DFT results

With DFT-PBEsol, we obtain for Hf0.5Zr0.5O2 in the antipolar Pbca structure with a cation-site C doping level of 6.25% (zero stress, one Hf15Zr15C2O64 special quasirandom structure (SQS)) (remark: not checked against measurements) a shortest lattice parameter of the pseudocubic cell of 5.023 Å, an intermediate pseudocubic lattice constant of 5.068 Å and a largest of the three pseudocubic cell lengths of 5.222 Å. With DFT (LDA), we obtain for P42/nmc Hf0.5Zr0.5O2 containing 12.5 cation% W and compensating cation vacancies on 6.25% of the cation sites (zero stress, one Zr14Hf12W4O64 special quasirandom structure (SQS)) (remark: not checked against measurements; the tetragonal cell is distorted, and is tetragonal only on average) a shortest lattice parameter of the pseudocubic cell of 5.012 Å, an intermediate pseudocubic lattice constant of 5.062 Å and a largest of the three pseudocubic cell lengths of 5.099 Å. Calculations on P21/c-phase ZrO2 doped with lanthanum (6.25% of cations), with oxygen vacancies on 1.56% of oxygen sites for charge compensation and on another 1.56% without compensation (zero stress, one Zr30La2O62 special quasirandom structure (SQS)) with DFT-r2SCAN (remark: not checked against measurements) yield a shortest lattice parameter of the pseudocubic cell of 5.166 Å, an intermediate pseudocubic lattice constant of 5.257 Å and a largest of the three pseudocubic cell lengths of 5.342 Å. Calculations on tetragonal (P42/nmc) HfO2 with La on 6.25% of the cation sites and F on 3.12% of the anion sites (stress-free, one quasi-random Hf30La2O62F2 cell) with DFT-r2SCAN (remark: not checked against measurements; the tetragonal cell is distorted, and is tetragonal only on average) yield a shortest lattice parameter of the pseudocubic cell of 5.118 Å, an intermediate pseudocubic lattice constant of 5.121 Å and a largest of the three pseudocubic cell lengths of 5.287 Å. Calculations on calcium-doped HfO2 in the polar Pca2_1 phase, Ca on 3.12% of cation sites with compensating V_O on 1.56% of O sites (in-plane cell vectors of the polar phase's (111) plane scaled by +3% biaxial strain, own orientation of lowest energy, one special quasi-random Hf31CaO63 cell) with DFT-PBEsol (remark: not checked against measurements) yield a shortest lattice parameter of the pseudocubic cell of 5.086 Å, an intermediate pseudocubic lattice constant of 5.105 Å and a largest of the three pseudocubic cell lengths of 5.299 Å. With DFT-HSE06, we obtain for tetragonal (P42/nmc) HfO2 with In on 18.8% of the cation sites and compensating vacancies on 4.69% of the O sites (stress-free, one quasi-random Hf26In6O61 cell) (remark: not checked against measurements; the tetragonal cell is distorted, and is tetragonal only on average) a shortest lattice parameter of the pseudocubic cell of 5.094 Å, an intermediate pseudocubic lattice constant of 5.111 Å and a largest of the three pseudocubic cell lengths of 5.120 Å. Calculations on monoclinic (P21/c) HfO2 with Al on 12.5% of the cation sites and compensating vacancies on 3.12% of the O sites, with the dopants filling adjacent cation planes in turn, normal to the polar phase's a axis (relaxed lattice, Hf28Al4O62 simulation cell) with DFT (LDA) (remark: not checked against measurements) yield a shortest lattice parameter of the pseudocubic cell of 5.042 Å, an intermediate pseudocubic lattice constant of 5.077 Å and a largest of the three pseudocubic cell lengths of 5.163 Å. Calculations on monoclinic (P21/c) ZrO2 with Gd on 3.12% and Ga on 3.12% of cation sites and compensating vacancies on 1.56% of O sites (zero stress, one Zr30GdGaO63 special quasirandom structure (SQS)) with DFT-PBEsol (remark: not checked against measurements) yield a shortest lattice parameter of the pseudocubic cell of 5.140 Å, an intermediate pseudocubic lattice constant of 5.206 Å and a largest of the three pseudocubic cell lengths of 5.307 Å.